Calculated properties

Calculations on the cleavage of the Si–Si bond in the Si cluster model Si(SiH3)F2-SiH3 by aqueous HF2⁻ (1 extra explicit H2O, 1 M etchant, associative mechanism) with DLPNO-CCSD(T)/CBS//B3LYP-D4 plus ωB97M-V/SMD solvation (remark: this method missed its lab check; no saddle was found, so a constrained structure stands in for it; in ωB97M-V/SMD it lies below a neighboring minimum, so is no barrier from that side; with so few waters the separated reactants lie too high, so the etchant seems too reactive) yield a ΔG at 25 °C from the separated reactants to the first transition state (Si–F bond formation with hydrogen transfer) of 30.8 kJ mol⁻¹. Calculations on Si-C scission of SiF3-CF3 by undissociated HF in water, modelling a low-k film before or after plasma exposure (3 additional explicit H₂O, etchant at 1 mol L⁻¹, associative reaction path) with PBE0-D3(BJ)/SMD//B3LYP-D4 (remark: this method missed its lab check; no saddle was found, so a constrained structure stands in for it; in ωB97M-V/SMD it lies below a neighboring minimum, so is no barrier from that side) yield a ΔG_TS1 vs. isolated reactants (Si–F bond making plus 2 H transfers, T = 25 °C) of 32.2 kJ mol⁻¹. Calculations on cleavage of Ge-O in Ge(OH)F2-OSiH3 by aqueous H2O2, keeping the H2O2 O-O bond, cluster model of the SiGe oxide (3 additional explicit H₂O, etchant at 1 mol L⁻¹, associative reaction path) with PBE0-D3(BJ)/SMD//B3LYP-D4 (remark: this method missed its lab check; no saddle was found, so a constrained structure stands in for it; in ωB97M-V/SMD it lies below a neighboring minimum, so is no barrier from that side) yield a G_rel of the 1st TS (forming Ge–O bond, 25 °C, zero at separated reactants) of 22.5 kJ mol⁻¹. Calculations on Si-Ge bond oxidation in an aqueous medium with HO2⁻ as the oxidant (SiGe represented by a SiF3-Ge(SiH3)3 cluster) (multistep oxidation in 1 M etchant with 3 extra explicit solvent waters) with ωB97M-V/SMD//B3LYP-D4 (remark: this method missed its lab check; no saddle was found, so a constrained structure stands in for it) yield a G_rel of the 1st TS (forming Si–O bond, 25 °C, zero at separated reactants) of 18.1 kJ mol⁻¹. Calculations on In–Sb bond oxidation in InCl2(H2O)-SbH2 (InSb cluster model) by aqueous H2O2 (multistep oxidation in 1 M etchant with 3 extra explicit solvent waters) with LC-ωPBE-D3(BJ)/SMD//B3LYP-D4 (remark: this method missed its lab check; includes the metal's uptake of water; the metal may hold too few waters) yield a ΔG_TS1 vs. isolated reactants (In–O bond making plus 2 H transfers, T = 25 °C) of 63.6 kJ mol⁻¹, a G_rel of the intermediate after coordination of a new non-water ligand to the metal and before bond cleavage (25 °C, reference: separated reactants) of 37.9 kJ mol⁻¹ and a G_rel of TS2 (Sb–O formation, In–Sb and O–O scission, 25 °C, zero at isolated reactants) of 141.0 kJ mol⁻¹. With LC-ωPBE-D3(BJ)/SMD//B3LYP-D4, we obtain for the aqueous reaction Zn(OH)(H2O)2-OZn(OH)(H2O)2 + HBr (Zn-O scission, cluster model of In, Ga, Zn or Sn oxide, e.g. IGZO, ITO) (reactants plus 3 explicit H2O, preformed etchant complex conc. 1 M, incoming group attaches to the metal first) (remark: this method missed its lab check; includes the metal's uptake of water; the metal may hold too few waters; forms with a further bridge, which can be much lower, were left out) a G_rel of the 1st TS (forming Zn–Br bond, 25 °C, zero at separated reactants) of -45.9 kJ mol⁻¹. Calculations on the aqueous Y(OH)F(H2O)-OY(OH)2(H2O) + HF reaction (Y–O cleavage, Y2O3 cluster model) (with 3 extra explicit water molecules and 1 M etchant, route where the new group first attaches to the metal) with r2SCAN-D4/SMD//B3LYP-D4 (remark: this method missed its lab check; includes the metal's uptake of water; the metal may hold too few waters; forms with a further bridge, which can be much lower, were left out) yield a G_rel of the 1st TS (forming Y–F bond, 25 °C, zero at separated reactants) of -90.5 kJ mol⁻¹, a G_rel of the intermediate after coordination of a new non-water ligand to the metal and before bond cleavage (25 °C, reference: separated reactants) of -127.7 kJ mol⁻¹ and a relative free energy of TS2 at 25 °C (Y-O cleavage, separated reactants taken as zero) of -98.4 kJ mol⁻¹. With r2SCAN-D4/SMD//B3LYP-D4, we obtain for the aqueous cleavage of the Ge-Ge bond of Ge(OH)2-Ge on an edge of a ten-atom cage cut from germanium and capped with H, as on a (100) face (a cluster model of germanium) by water (in neat water with 3 additional explicit waters, direct route without adduct formation) (remark: this method missed its lab check; no saddle was found, so a constrained structure stands in for it) a Gibbs free energy of the first transition state (Ge-O bond formation and Ge-Ge bond cleavage) relative to the separated reactants at 25 °C of 120.9 kJ mol⁻¹. Calculations on rupture of the Si-N bond of Si(OH)3-N(SiH3)2 (cluster model of silicon nitride) in aqueous solution by H2O2 with its O-O bond kept (3 additional explicit H₂O, etchant at 1 mol L⁻¹, associative reaction path) with r2SCAN-D4/SMD//B3LYP-D4 (remark: this method missed its lab check; in ωB97M-V/SMD it lies below a neighboring minimum, so is no barrier from that side) yield a ΔG at 25 °C from the separated reactants to the first transition state (Si–O bond formation with hydrogen transfer) of 62.0 kJ mol⁻¹. With ωB97M-V/C-PCM//B3LYP-D4, we obtain for the reaction of aqueous HF with Si(SiH3)3-H (a cluster model of silicon) that breaks the Si-H bond (6 additional explicit H₂O, etchant at 1 mol L⁻¹, associative reaction path) (remark: this method missed its lab check; in ωB97M-V/SMD it lies below a neighboring minimum, so is no barrier from that side) a ΔG_TS1 vs. isolated reactants (Si–F bond making plus 2 H transfers, T = 25 °C) of 85.7 kJ mol⁻¹. With ωB97M-V/C-PCM//B3LYP-D4, we obtain for aqueous Si-N bond scission in SiF3-NHSiH3 (a cluster representing silicon nitride) by H3PO4 in the presence of H3O⁺ (3 additional explicit water molecules, 1 M preassociated etchant, associative pathway) (remark: this method missed its lab check; in ωB97M-V/SMD it lies below a neighboring minimum, so is no barrier from that side) a G_rel of the 1st TS (forming Si–O bond, 25 °C, zero at separated reactants) of 47.0 kJ mol⁻¹. Calculations on the wet chemical oxidation of the Si-Si bond of Si(SiH3)2(OH)-SiH3 (Si cluster model) with aqueous H2O2 (multistep oxidation in 1 M etchant with 4 extra explicit solvent waters) with LC-ωPBE-D3(BJ)/SMD//B3LYP-D4 (remark: this method missed its lab check; in ωB97M-V/SMD it lies below a neighboring minimum, so is no barrier from that side) yield a ΔG at 25 °C from the separated reactants to the first transition state (Si–O bond formation with hydrogen transfer) of 78.5 kJ mol⁻¹. Calculations on the breaking of the germanium–germanium bond in Ge(GeH3)3-GeH3 (a molecular model of germanium) by the OH⁻ anion with the N(CH3)4⁺ cation in water (3 extra explicit H2O, [preassociated etchant] = 1 M, direct route, no adduct) with LC-ωPBE-D3(BJ)/SMD//B3LYP-D4 (remark: this method missed its lab check; no saddle was found, so a constrained structure stands in for it) yield a Gibbs free energy of the first transition state (Ge-O bond formation and Ge-Ge bond cleavage) relative to the separated reactants at 25 °C of 111.5 kJ mol⁻¹. Calculations on the cleavage of the Ge–Ge bond in the Ge cluster model GeH(GeH3)(OH)-GeH3 by aqueous NH2O⁻ (3 additional explicit H₂O, etchant at 1 mol L⁻¹, associative reaction path) with r2SCAN-D4/SMD//B3LYP-D4 (remark: this method missed its lab check; no saddle was found, so a constrained structure stands in for it) yield a G_rel of the 1st TS (forming Ge–O bond, 25 °C, zero at separated reactants) of 23.0 kJ mol⁻¹. With ωB97M-V/SMD//B3LYP-D4, we obtain for the aqueous cleavage of the Si-N bond of Si(OSiH3)3-NHSiH3 (a cluster model of silicon oxynitride) by HO2⁻ (keeping its O-O bond) (3 additional explicit H₂O, etchant at 1 mol L⁻¹, associative reaction path) (remark: this method missed its lab check) a G_rel of the 1st TS (forming Si–O bond, 25 °C, zero at separated reactants) of 26.2 kJ mol⁻¹, a ΔG for forming the first intermediate, an adduct, from the separate reactants at 25 °C of 0.1 kJ mol⁻¹, a ΔG(IM2) relative to isolated reactants (adduct, T = 25 °C) of 29.6 kJ mol⁻¹ and a Gibbs free energy of the product complex relative to the separated reactants at 25 °C of -16.1 kJ mol⁻¹. Calculations on the aqueous cleavage of the Si-O bond of Si(CH3)(OH)2-OSiH3 (a cluster model of a low-k organosilicate) by water (helped by F⁻) (3 additional explicit H₂O, etchant at 1 mol L⁻¹, associative reaction path) with r2SCAN-D4/SMD//B3LYP-D4 (remark: this method missed its lab check; no saddle was found, so a constrained structure stands in for it; in ωB97M-V/SMD it lies below a neighboring minimum, so is no barrier from that side) yield a ΔG at 25 °C from the separated reactants to the first transition state (Si–O bond formation with hydrogen transfer) of 73.9 kJ mol⁻¹. Calculations on the aqueous cleavage of the Si-O bond of Si(OSi(OH)3)(OH)2-OSi(OH)3 (a cluster model of SiO2) by water (helped by H3PO4) (3 additional explicit H₂O, etchant at 1 mol L⁻¹, associative reaction path) with ωB97M-V/C-PCM//B3LYP-D4 (remark: this method missed its lab check; in ωB97M-V/SMD it lies below a neighboring minimum, so is no barrier from that side) yield a G_rel of the 1st TS (forming Si–O bond, 25 °C, zero at separated reactants) of 52.3 kJ mol⁻¹. With ωB97M-V/SMD//B3LYP-D4, we obtain for Si-O bond breaking by acid hydrolysis (H3O⁺, aqueous) in the SiF3-OSi(OH)3 cluster model of SiO2 (6 additional explicit H₂O, etchant at 1 mol L⁻¹, associative reaction path) (remark: this method missed its lab check; no saddle was found, so a constrained structure stands in for it; probably too high, as the hydronium must stay beside the bond) a ΔG at 25 °C from the separated reactants to the first transition state (Si–O bond formation with hydrogen transfer) of 36.0 kJ mol⁻¹. Calculations on hydrolysis of the Si–O bond in the SiO2 cluster model SiF3-OSiH3 by H2O in aqueous solution (1 extra explicit H2O, pure water, associative mechanism) with LC-ωPBE-D3(BJ)/SMD//B3LYP-D4 (remark: this method missed its lab check; no saddle was found, so a constrained structure stands in for it) yield a G_rel of the 1st TS (forming Si–O bond, 25 °C, zero at separated reactants) of 21.8 kJ mol⁻¹. With PBE0-D3(BJ)/SMD//B3LYP-D4, we obtain for the breaking of the silicon–silicon bond in SiF3-Si(SiH3)2GeH3 (a molecular model of SiGe) by the OH⁻ ion in water (3 additional explicit H₂O, etchant at 1 mol L⁻¹, associative reaction path) (remark: this method missed its lab check; no saddle was found, so a constrained structure stands in for it) a ΔG at 25 °C from the separated reactants to the first transition state (Si–O bond formation with hydrogen transfer) of 41.8 kJ mol⁻¹. With LC-ωPBE-D3(BJ)/SMD//B3LYP-D4, we obtain for Si–O bond cleavage in Si(OH)3-OH via acid hydrolysis with H3O⁺ in water (4 additional explicit H₂O, etchant at 1 mol L⁻¹, associative reaction path) (remark: this method missed its lab check; in ωB97M-V/SMD it lies below a neighboring minimum, so is no barrier from that side; probably too high, as the hydronium must stay beside the bond) a ΔG at 25 °C from the separated reactants to the first transition state (Si–O bond formation with hydrogen transfer) of 63.3 kJ mol⁻¹. Calculations on the aqueous cleavage of the Si-N bond of the silicon-rich nitride cluster model Si(SiH3)2(NH2)-NHSiH3 by HF2⁻ (3 additional explicit H₂O, etchant at 1 mol L⁻¹, associative reaction path) with LC-ωPBE-D3(BJ)/SMD//B3LYP-D4 (remark: this method missed its lab check; in ωB97M-V/SMD it lies below a neighboring minimum, so is no barrier from that side) yield a G_rel of the 1st TS (forming Si–F bond, 25 °C, zero at separated reactants) of 32.2 kJ mol⁻¹ and a Gibbs free energy of TS3 (H transfer) relative to the separated reactants at 25 °C of 16.6 kJ mol⁻¹. With r2SCAN-D4/SMD//B3LYP-D4, we obtain for the aqueous cleavage of the Ge-O bond of Ge(GeH3)3-OGeH3 (a cluster model of germanium's native oxide) by HF with H3O⁺ (3 additional explicit water molecules, 1 M preassociated etchant, associative pathway) (remark: this method missed its lab check) a ΔG at 25 °C from the separated reactants to the first transition state (Ge–F bond formation with hydrogen transfer) of 20.7 kJ mol⁻¹, a G_rel of the intermediate (adduct, 25 °C, separated reactants as reference) of 12.7 kJ mol⁻¹ and a Gibbs free energy of the product complex relative to the separated reactants at 25 °C of 3.5 kJ mol⁻¹. With LC-ωPBE-D3(BJ)/SMD//B3LYP-D4, we obtain for the reaction of F⁻ with SiF3-CH2OH in water that breaks the Si-C bond (cluster model of an as-made or post-plasma low-k film) (3 additional explicit H₂O, etchant at 1 mol L⁻¹, associative reaction path) (remark: this method missed its lab check; no saddle was found, so a constrained structure stands in for it) a G_rel of the 1st TS (forming Si–F bond, 25 °C, zero at separated reactants) of 32.4 kJ mol⁻¹. Calculations on the aqueous oxidation of the Si-Si bond of Si(OH)-Si at a corner of a ten-atom cage cut from silicon and capped with H, as on a (111) face (a cluster model of silicon) by H2SO5 (1 mol dm⁻³ preassociated etchant, 3 further water molecules treated explicitly, oxidation in more than one elementary step) with ωB97M-V/C-PCM//B3LYP-D4 (remark: this method missed its lab check; in ωB97M-V/SMD it lies below a neighboring minimum, so is no barrier from that side) yield a ΔG_TS1 vs. isolated reactants (Si–O bond making plus 2 H transfers, T = 25 °C) of 82.7 kJ mol⁻¹. With DLPNO-CCSD(T)/CBS//B3LYP-D4 plus ωB97M-V/SMD solvation, we obtain for F⁻ attack on SiH2(OSiH3)–OSiH3 (molecular model of hydrogen silsesquioxane) in water with cleavage of the Si–O bond (3 additional explicit H₂O, etchant at 1 mol L⁻¹, associative reaction path) (remark: this method missed its lab check; no saddle was found, so a constrained structure stands in for it) a G_rel of the 1st TS (forming Si–F bond, 25 °C, zero at separated reactants) of 53.4 kJ mol⁻¹ and a relative free energy of TS2 at 25 °C (Si-O cleavage, separated reactants taken as zero) of 71.0 kJ mol⁻¹.